Within mBEEF, a sheet of V2CAs2 (space group R-3m) (2 layers) is found to have a calculated band-gap energy of 0.0 eV.
Within r2SCAN+D3(BJ)-ATM, Mg4VO5 (001) (space group No. 87) (t_film = 4.2 Å) (remark: not the ground state) is found to have a calculated band-gap energy of 0.3 eV.
Ba3RuN3 (space group No. 176) was studied in HSE, where its calculated band-gap energy equals 0.0 eV.
The (010) surface of RhSbO4 (space group P21/c) (4.6 Å film) was studied in HSE, where its calculated band-gap energy equals 2.6 eV.
Ga4N3P (11-20) (space group No. 160) (t_film = 6.7 Å) was studied in BEEF-vdW, where its calculated band-gap energy equals 1.0 eV.
Within vdW-DF3-opt2, YRu4As12 (space group No. 204) is found to have a calculated band-gap energy of 0.0 eV.
HfTi5In6 (space group Immm) was studied in HSE, where its calculated band-gap energy equals 0.0 eV.
Within r²SCAN, Zr4Cu3 (101) (space group No. 139) (t_film = 12.7 Å) is found to have a calculated band-gap energy of 0.0 eV.
The (110) surface of BeGeSb2 (space group I-42d) (4.1 Å film) was studied in HISS, where its calculated band-gap energy equals 1.2 eV.
Within HSE, a (001)-cut slab of Ta3Mo (approx. thickness: 11 Å, orientation: {332} (parent cubic basis), substitution: W for outermost Ta) is found to have a calculated band-gap energy of 0.0 eV.
Within HSE06+D3(BJ), As5P3 (space group P1) is found to have a calculated band-gap energy of 0.3 eV.
Within HSE, TlTaF6 (11-20) (space group No. 166) (t_film = 11.6 Å) is found to have a calculated band-gap energy of 6.2 eV.